| Formula | Symmetry | System | Method | Remark | Result |
|---|---|---|---|---|---|
| Mg2AsP7 | No. 1 | -2% (001) biaxial strain | DFT (r2SCAN) | - | strain energy 6.194 meV/atom; mean biaxial stress (tension positive) -2.522 GPa |
| VFe2ZnN | P4/mmm | - | DFT (r2SCAN) | not the ground state; without LO-TO splitting | top zone-centre optical mode 708 cm⁻¹ |
| Ta2V4CN2 | C2 | - | hybrid DFT (HSE06) | - | average DOS within approximately ±0.2 eV of the Fermi level 0.320 states/eV per atom |
| KH2N | No. 8 | - | HSE12 | - | calculated band-gap energy 3.75 eV |
| NS2O | No. 2 | at 8 GPa | rVV10 | without LO-TO splitting | top zone-centre optical mode 1099 cm⁻¹ |
| Ag2Au2SnPbO4 | No. 5 | +1% (001) biaxial strain | DFT (r2SCAN) | - | cell length a 8.473 angstrom; b 9.194 angstrom; c 6.069 angstrom; density ρ 9.456 g/cm³; average distance from each atom to its closest neighbor 2.097 angstrom; shortest O–neighbor distance in the first coordination shell 2.042 angstrom |
| Cs2SrPbBi2 | No. 115 | - | hybrid DFT (HSE06) | - | mean atomic volume 48.0 Å^3/atom |
| SrMg6Al2 | No. 123 | - | OFR2 | - | average DOS within approximately ±0.2 eV of the Fermi level 0.377 states/eV per atom |
| AgSnGaF6 | No. 149 | at 15 GPa | DFT (r2SCAN) | - | relative volume change -17.53 % |
| YAlO2S | No. 99 | - | BLYP | - | wavenumber of the lowest-lying optical phonon at the Brillouin zone centre (negative if imaginary) 186.4 cm⁻¹; ε_∞ (isotropic average) 4.453; long-wavelength refractive index n_∞ averaged over polarisation directions 2.110; birefringence (n_e − n_o) -0.004 |
| YVOSe2 | No. 12 | at 5 GPa | HISS | - | net magnetic moment μ 0.40 μ_B/atom |
| Zn2Ga3AlO8 | No. 166 | - | B1WC | - | calculated E_g^dir 4.575 eV |